First-principles data

Crystal & Space group & Case & Functional & Remark & Result \\
\hline
MgCdZn2S4 & P3m1 & neutral point defect F_i, (0001) biaxial strain ε = +1.5%, 32-atom cell, relative to the pure elements & DFT (r2SCAN) & doubtful: it includes the strain energy of another functional's geometry & E_f -1.92 eV \\
TaNb2Al9 & Immm & (001) face, slab thickness = 11.5 Å & DFT (r2SCAN) & - & E_vac − E_F 4.38 eV \\
WSSe & R3m & freestanding sheet, N = 4 layers & SCAN & doubtful & IP 3.43 eV \\
Y2AlSi2 & Immm & point defect Ga_Si, 16.7% Ga doping & DFT (r2SCAN) & doubtful: the k-mesh, or the interpolation on it, may be too coarse & cell length b 5.747 Å; average of the 3 shortest interatomic distances from the doping site 2.564 Å; relative variation of the volume per atom 1.262 % \\
GaAlPAs & P3m1 & point defect Si_As, 1 of 9 replaced & DFT (LDA) & - & calculated maximum bandgap in the neighbourhood of the Fermi energy 0.867 eV; calculated energy separation between the highest filled and lowest empty states 0.000 eV \\
NaCl-type LuBi & - & (001) face, slab thickness = 9.2 Å & optB86b-vdW & doubtful: it includes the strain energy of another functional's geometry & surface formation energy 0.69 J/m^2 \\
Ga2AlAs3 & Cm & - & DFT (PBE) & - & cell volume per atom 23.7 Å3/atom \\
TiTaSi4 & F222 & (110) face, slab thickness = 4.1 Å & DFT (PBEsol) & - & E_vac − E_F 4.19 eV \\